We ran DFT (PBE) on BaPt5 (space group P6/mmm) (remark: doubtful: the average over energy may be far from the value at the Fermi level itself, and can even change the other way) and found that its density of states within about 0.4 eV of the Fermi level is 0.742 states/eV per atom.